Compound, Space group, Case, Theory, Result
BaAu2Sn, P63/mmc, "Pb substituting for Sn, 1 in 8", r2SCAN, lattice constant a 4.797 Å; c-axis length 11.27 Å; average of the 6 shortest interatomic distances from the doping site 2.951 Å; atomic volume change ΔΩ/Ω_0 0.636 %
Al2 Rh1 Zr1, P4/mmm, "In(Al), 1/16 substitution", r2SCAN, lattice constant a 3.028 Å; c-axis length 7.108 Å; average of the 4 shortest interatomic distances from the doping site 2.713 Å; atomic volume change ΔΩ/Ω_0 1.305 %
Ag2 Co2 Cu3, Cm, "Pb(Ag) (next to 4 Ag, 5 Co and 3 Cu), 1/10 substitution", PBEsol, lattice constant a 8.597 Å; lattice parameter b 2.661 Å; c-axis length 7.908 Å; average of the 12 shortest interatomic distances from the doping site 2.742 Å; atomic volume change ΔΩ/Ω_0 1.540 %
Rh2PtAl, I-4m2, -, r2SCAN, lattice constant a 3.864 Å; c-axis length 7.537 Å
Mo3 Ta1 W1, Cm, -, r2SCAN, lattice constant a 13.12 Å; lattice parameter b 4.494 Å; c-axis length 2.767 Å; ρ 13.42 g/cm3; average distance from each atom to its closest neighbor 2.728 Å; angle β between the conventional lattice vectors a and c 98.05 °
Ni6 Si1 V1, P4/mmm, -, r2SCAN, lattice constant a 3.498 Å; c-axis length 6.955 Å
A15 Cr3Rh, -, "Au(Rh), 1/8 substitution", r2SCAN, lattice constant a 4.609 Å; average of the 12 shortest interatomic distances from the doping site 2.638 Å; atomic volume change ΔΩ/Ω_0 0.990 %
Ag3 Al3 Cu2, R3m, "Ga(Al) (next to 9 Al and 3 Cu), 1/12 substitution", r2SCAN, lattice constant a 2.847 Å; c-axis length 52.51 Å; average of the 12 shortest interatomic distances from the doping site 2.762 Å; atomic volume change ΔΩ/Ω_0 0.041 %
La2 P4 Rh3 Zn1, P-4m2, "In(Zn), 1/4 substitution", r2SCAN, lattice constant a 4.230 Å; c-axis length 9.764 Å; average of the 4 shortest interatomic distances from the doping site 2.651 Å; atomic volume change ΔΩ/Ω_0 1.218 %
Pt6AuSn, P4/mmm, -, r2SCAN, lattice constant a 4.003 Å; c-axis length 8.005 Å
wolframite-type zinc molybdenum oxide, -, "Ag(Zn), 1/4 substitution", r2SCAN, lattice constant a 4.738 Å; lattice parameter b 5.866 Å; c-axis length 4.882 Å; average of the 6 shortest interatomic distances from the doping site 2.218 Å; atomic volume change ΔΩ/Ω_0 3.749 %
Ga1 Mn1 Pd2, P4/mmm, "Zn(Pd), 1/16 substitution", PBEsol, lattice constant a 3.954 Å; c-axis length 3.622 Å; average of the 12 shortest interatomic distances from the doping site 2.711 Å; atomic volume change ΔΩ/Ω_0 -0.370 %
La3RhSe2, I4/mmm, -, r2SCAN, lattice constant a 4.352 Å; c-axis length 17.90 Å; ρ 6.639 g/cm3; average distance from each atom to its closest neighbor 2.903 Å; minimum interatomic distance 2.735 Å
Cu1 Fe1 Sb1, R-3m, "Mo(Fe), 1/8 substitution", PBEsol, lattice constant a 4.072 Å; c-axis length 19.92 Å; average of the 11 shortest interatomic distances from the doping site 2.650 Å; atomic volume change ΔΩ/Ω_0 2.158 %
Se2 W3, I4/mmm, -, r2SCAN+rVV10, lattice constant a 3.182 Å; c-axis length 17.74 Å; ρ 13.12 g/cm3; average distance from each atom to its closest neighbor 2.671 Å; Se–neighbour distance averaged over the 4 closest atoms 2.655 Å
Al5 Mn1 Rh6, Cmmm, -, r2SCAN, lattice constant a 4.223 Å; lattice parameter b 12.67 Å; c-axis length 5.981 Å; ρ 8.377 g/cm3; average distance from each atom to its closest neighbor 2.569 Å; minimum interatomic distance 2.560 Å
As3 Cs1 Mg2 Zn2, P-4m2, "Sr(Cs), 1/4 substitution", r2SCAN, lattice constant a 4.311 Å; c-axis length 10.32 Å; average of the 20 shortest interatomic distances from the doping site 3.997 Å; atomic volume change ΔΩ/Ω_0 -3.908 %
CdAs2, I4122, "Ta substituting for Cd, 1 in 8", r2SCAN, lattice constant a 8.060 Å; c-axis length 4.624 Å; average of the 4 shortest interatomic distances from the doping site 2.581 Å; atomic volume change ΔΩ/Ω_0 -1.569 %
ordered Ga0.875Al0.125As, Fmm2, "Si(Ga) (site 2 of 3), 1/14 substitution", r2SCAN, lattice constant a 8.073 Å; lattice parameter b 16.05 Å; c-axis length 11.32 Å; average of the 4 shortest interatomic distances from the doping site 2.402 Å; atomic volume change ΔΩ/Ω_0 0.676 %
ordered In0.2Al0.8P, I-4m2, "Sn(In), 1/5 substitution", r2SCAN, lattice constant a 3.926 Å; c-axis length 27.85 Å; average of the 4 shortest interatomic distances from the doping site 2.522 Å; atomic volume change ΔΩ/Ω_0 -0.163 %
Nb1 Pd1 Ti2, P4/mmm, -, r2SCAN, lattice constant a 3.188 Å; c-axis length 6.452 Å; ρ 7.473 g/cm3; average distance from each atom to its closest neighbor 2.770 Å; minimum interatomic distance 2.767 Å
zinc telluride, -, "Cl(Te), doped with 12.5% chlorine", r2SCAN, lattice constant a 6.103 Å; average of the 4 shortest interatomic distances from the doping site 2.630 Å; atomic volume change ΔΩ/Ω_0 -0.538 %
Al8 In1 Sr5, R-3m, -, r2SCAN, lattice constant a 5.888 Å; c-axis length 35.99 Å
Pt2 Sc3 Zn9, C2/m, -, r2SCAN, lattice constant a 13.28 Å; lattice parameter b 8.527 Å; c-axis length 4.172 Å